Simulation summary

## In2GeTe4 (I-4, No. 82)
a search for surface states (r2SCAN+rVV10) results
remark: the crystal distorts in a learned potential
calculated part of the energy gap Eg taken up by surface states: 0.75 eV

## Ga2GeTe (I-42d, No. 122), face: (1 1 0), atoms: as cut
a search for surface states (r2SCAN) results
calculated part of the energy gap Eg taken up by surface states: 0.69 eV

## chalcopyrite cadmium germanium phosphide (I-42d, No. 122), face: (1 1 0)
a search for surface states (r2SCAN) results
calculated part of the energy gap Eg taken up by surface states: 0.31 eV
calculated intrusion of filled surface bands into the bulk gap: 0.00 eV
calculated intrusion of empty surface bands into the bulk gap: 0.31 eV

## CuAlSiSe4 (I-4, No. 82)
a search for surface states (r2SCAN) results
calculated part of the energy gap Eg taken up by surface states: 0.00 eV
calculated intrusion of filled surface bands into the bulk gap: 0.00 eV
calculated intrusion of empty surface bands into the bulk gap: 0.00 eV

## Sc4C3 (scandium carbide) (I-43d, No. 220), face: (1 0 0), atoms: as cut
a search for surface states (r2SCAN) results
calculated part of the energy gap Eg taken up by surface states: 0.58 eV

## perovskite NdLuO3, face: (1 0 0), atoms: as cut
a search for surface states (r2SCAN) results
remark: 4f levels left out
calculated part of the energy gap Eg taken up by surface states: 3.50 eV
calculated intrusion of filled surface bands into the bulk gap: 1.36 eV
calculated intrusion of empty surface bands into the bulk gap: 2.15 eV

## MgHgSn2P4 (I-4), face: (1 1 0)
a search for surface states (r2SCAN+rVV10) results
calculated part of the energy gap Eg taken up by surface states: 0.05 eV
calculated intrusion of filled surface bands into the bulk gap: 0.01 eV
calculated intrusion of empty surface bands into the bulk gap: 0.04 eV

## AgCd2InS4 (silver cadmium indium sulfide) (Pmn21, No. 31)
a search for surface states (r2SCAN) results
calculated part of the energy gap Eg taken up by surface states: 0.07 eV
calculated intrusion of filled surface bands into the bulk gap: 0.07 eV
calculated intrusion of empty surface bands into the bulk gap: 0.00 eV

## CaBe2N2 (calcium beryllium nitride) (I4/mcm, No. 140), face: (0 0 1), atoms: as cut
a search for surface states (r2SCAN) results
calculated part of the energy gap Eg taken up by surface states: 2.91 eV

## BiInS2 (bismuth indium sulfide) (P21/c, No. 14)
a search for surface states (r2SCAN) results
remark: may differ on a face or cut of like energy; a narrow gap among heavy atoms, without spin-orbit coupling
calculated part of the energy gap Eg taken up by surface states: 0.03 eV
calculated intrusion of filled surface bands into the bulk gap: 0.03 eV
calculated intrusion of empty surface bands into the bulk gap: 0.00 eV

## PtN2 (Pa-3)
a search for surface states (r2SCAN) results
remark: a learned potential puts a cut that couldn't be used 0.27 J/m² lower
calculated part of the energy gap Eg taken up by surface states: 1.66 eV

## Ba6Al2O8(O2) (I4/m)
a search for surface states (r2SCAN) results
calculated part of the energy gap Eg taken up by surface states: 0.20 eV
calculated intrusion of filled surface bands into the bulk gap: 0.20 eV
calculated intrusion of empty surface bands into the bulk gap: 0.00 eV